First-principles data

Q: What does PBEsol give for C diffusion along the Σ13 (510)[001] symmetric tilt grain boundary in fcc Cu (remark: the same calculation in r2SCAN missed its lab check)?
A: The energy change on segregation from the lowest-energy site in bulk Cu (negative if energetically favourable) is -0.99 eV.